Simulation summary

We ran r²SCAN shifted to the HSE06 gap on Ba3VO6 (Cmc21) and found that its direct absorption at 589 nm is 5.9 per μm.
We ran DFT (r2SCAN) on SnAuCa2 (P4/mmm, no. 123) and found that its field gradient Vzz (Au) is -2.52 ×10²¹ V/m² and its field gradient's asymmetry (Au) is 0.00.
When glassy Ge41Sb23Se36 is calculated with r²SCAN with HSE06's shift (remark: a learned potential made the glass; this method failed a lab check: Tauc gap, between like materials), the calculated Tauc gap is 0.430 eV.
When K2EuI4 (Pbam) is calculated with r²SCAN+U, the Curie Weiss temperature is 0.46 K.
When SrFeCoSi2 (I-4m2) is calculated with r²SCAN+SOC, the orbital moments (spins along c, Fe) is 0.031 μB, the orbital moments (spins along c, Co) is 0.040 μB, the orbital moments (spins along a, Fe) is 0.066 μB and the orbital moments (spins along a, Co) is 0.035 μB.
When MgCu2 (Fd-3m) is calculated with SCAN, the longitudinal speed of sound is 5.18 km/s, the transverse speed of sound is 2.69 km/s and the Debye temperature is 372 K. Measurements on it find a Debye temperature of 336 K (C15, from elastic constants).
We ran DFT (r2SCAN) on the 193Ir Mössbauer spectrum of Sr3Ir4Al4 (I-43m) and found that its quadrupole splitting (Ir) is -2.44 mm/s, its field gradient Vzz (Ir) is -15.8 ×10²¹ V/m² and its field gradient's asymmetry (Ir) is 0.00.
We ran hybrid DFT (HSE06) on negative charge carriers (e⁻) in Ti3Ca4O10 (Pbca, no. 61) and found that its Seebeck coefficient at 900 K (doping 1e+18 per cm³) is -697 μV/K, its Seebeck coefficient at 900 K (doping 1e+19 per cm³) is -499 μV/K, its Seebeck coefficient at 900 K (doping 1e+20 per cm³) is -303 μV/K and its Seebeck coefficient at 900 K (doping 1e+21 per cm³) is -133 μV/K.
We ran HSE06+SOC on grumiplucite (HgBi2S4) and found that its undoped carriers of each sign (600 K) is 8.5e+13 per cm³.
We ran r²SCAN+rVV10 on In2HgNa2Br6 (C2/m, no. 12) and found that its quadrupole coupling size (Hg) is 37.5 MHz and its highest NQR line (Hg) is 21.2 MHz.
We ran r²SCAN+U shifted to the HSE06 gap on Ca2FeReO6 (P21/c) and found that its refractive index at 589 nm is 1.07.
We ran HSE06+SOC on the Al0.4375Ga0.5625As0.4375P0.5625/In0.1875Al0.8125As0.4375P0.5625 heterojunction, strained to GaAs (001) and found that its electron barrier from the first layer into the second is -0.077 eV.
When RhCa2N2 (I4/mmm, no. 139) is calculated with DFT (r2SCAN), the universal anisotropy index is 0.62.
We ran DFT (r2SCAN) on ordered Mg0.4Cd0.2Zn0.4S (I-4m2, no. 119) and found that its rms displacement at 298 K (S, c) is 0.105 Å and its rms displacement at 298 K (S, perpendicular to c) is 0.103 Å.
We ran DFT (r2SCAN) on the 197Au Mössbauer spectrum of Y3Co2Au (P4/mmm) and found that its quadrupole splitting (Au) is -2.17 mm/s, its field gradient Vzz (Au) is -20.4 ×10²¹ V/m² and its field gradient's asymmetry (Au) is 0.00.
We ran r²SCAN+rVV10 on Tl(0001) deposited on KBr(110) (rock salt structure) and found that its spacing is 3.20 Å.
We ran HSE06+SOC on the In0.5Al0.5P/GaAs heterojunction, strained to AlP0.625Sb0.375 (001) and found that its electron barrier from the first layer into the second is -0.303 eV. Experiment gives the interface of GaAs with In0.5Al0.5P a conduction band offset of 0.31 eV (In0.5Al0.5P's edge is the higher).
When Au2BaSiTe4 (I222, no. 23) is calculated with r²SCAN+rVV10, the field gradient Vzz (Au) is -35.9 ×10²¹ V/m² and the field gradient's asymmetry (Au) is 0.15.
When Pt2ScB (P6222, no. 180) is calculated with DFT (r2SCAN), the field gradient Vzz (Pt) is 16.2 ×10²¹ V/m² and the field gradient's asymmetry (Pt) is 0.22.
We ran r²SCAN+rVV10 on In2NiSe4 (P1, no. 1) and found that its rms displacement along one axis at 298 K (Ni) is 0.121 Å, its rms displacement along one axis at 298 K (In) is 0.120 Å and its rms displacement along one axis at 298 K (Se) is 0.117 Å.
We ran HSE06+SOC on Ag2GeO3 (P212121, no. 19) and found that its undoped conductivity over relaxation time (600 K) is 2.6e-05 ×10¹⁸ per Ω m s.
When NaPO3NH3 (P63, no. 173) is calculated with DFT (r2SCAN), the rms displacement along one axis at 298 K (Na) is 0.112 Å, the rms displacement along one axis at 298 K (P) is 0.085 Å, the rms displacement along one axis at 298 K (O) is 0.107 Å, the rms displacement along one axis at 298 K (N) is 0.098 Å and the rms displacement along one axis at 298 K (H) is 0.150 Å.
We ran r²SCAN with HSE06 band edges on a tungsten-on-niobium substitution in NbLaCa2O6 (R3, no. 146) (in the growth that favours it most) and found that its formation energy with Fermi level at valence band top (charge +1) is -3.11 eV, its formation energy with Fermi level at valence band top (charge 0) is 1.03 eV, its formation energy with Fermi level at valence band top (charge -1) is 5.60 eV and its formation energy with Fermi level at valence band top (charge -2) is 10.50 eV.
When the 193Ir Mössbauer spectrum of Sc4IrAg (F-43m) is calculated with DFT (r2SCAN), the quadrupole splitting (Ir) is 3.67 mm/s, the field gradient Vzz (Ir) is 23.8 ×10²¹ V/m² and the field gradient's asymmetry (Ir) is 0.00.